Simulation summary

Compound, Case, Theory, Remark, EFS − EIS [eV]
oxygen vacancy near the SiO2/Si(001) interface, "5.9 Å into the amorphous SiO2 from interface 1, total charge 0, reaction: Si-Si + a free H atom → Si• + H-Si, or a bridge of H", r2SCAN+rVV10, one path at one site in one model; not checked against measurements, -0.83